Zr3HfTi2Ge2P in Amm2 / LAK (remark: doubtful: it includes the strain energy of another functional's geometry) / excess enthalpy over a mechanical mixture of P-62m Zr3Ti3Ge2P and P-62m Zr3Hf3Ge2P: 8.955 meV atom⁻¹